Q: What does MACE-MPA-0 (machine-learned potential) give for La<sub>2</sub>Ag<sub>2</sub>ZnCd [P-3m1]?
A: The lowest optical phonon at the zone centre (negative if imaginary) is 37.21 cm⁻¹.

Q: What does EAM (force field) give for Au<sub>7</sub>Cu [Fmmm]?
A: The lowest optical phonon at the zone centre (negative if imaginary) is 50.92 cm⁻¹.

Task: estimate the PET-MAD-S 1.6+D3(BJ) (machine-learned potential) result for MgZn<sub>4</sub>Se<sub>4</sub>Te [Imm2].
Answer: lowest optical phonon at the zone centre (negative if imaginary) 45.71 cm⁻¹

Task: estimate the hybrid DFT (HSE06) result for SrAgAs [Immm].
Answer: lowest optical phonon at the zone centre (negative if imaginary) 45.06 cm⁻¹

Task: estimate the EAM (force field) result for Cu<sub>7</sub>Au<sub>2</sub> [P-31m].
Answer: lowest optical phonon at the zone centre (negative if imaginary) 58.44 cm⁻¹

Task: estimate the DFT (PBEsol) result for Fe<sub>3</sub>Ir<sub>8</sub> [C2/m].
Answer: lowest optical phonon at the zone centre (negative if imaginary) 76.93 cm⁻¹

Task: estimate the MACE-MPA-0 (machine-learned potential) result for PtIr<sub>2</sub>Ge<sub>4</sub> [R-3m].
Answer: lowest optical phonon at the zone centre (negative if imaginary) 54.58 cm⁻¹

Q: What does MACE-MPA-0 (machine-learned potential) give for Mg2NiO4 [Cmmm]?
A: The lowest optical phonon at the zone centre (negative if imaginary) is 179.7 cm⁻¹.

Task: estimate the rVV10 result for C20H20F6O4PS12 [P-1] (at 1 GPa).
Answer: lowest optical phonon at the zone centre (negative if imaginary) 38.51 cm⁻¹

Q: What does DFT (PBEsol) give for Ba2Mo2CO5 [P4/mmm]?
A: The lowest optical phonon at the zone centre (negative if imaginary) is 95.15 cm⁻¹.

Task: estimate the DFT (r2SCAN) result for tetragonal TlSe [I4/mcm].
Answer: lowest optical phonon at the zone centre (negative if imaginary) 11.89 cm⁻¹

Q: What does SevenNet-l3i5 (machine-learned potential) give for Ba<sub>2</sub>PBr [R-3m]?
A: The lowest optical phonon at the zone centre (negative if imaginary) is 58.02 cm⁻¹.